Simulation summary

Crystal, Space group, System, Theory, Work function φ [eV], measured
monoclinic AuAsTe (101), C2/m, -, r2SCAN+rVV10, 4.57, -
triclinic CuNiSe2 (10-1), P-1, -, r²SCAN, 5.45, -
rhombohedral Mg4NiRh3 (01-18), R-3m, no spin, r²SCAN, 4.20, -
tetragonal Fe2B (332), -, -, r²SCAN, 4.62, Fe2B (I4/mcm): work function 3.3 eV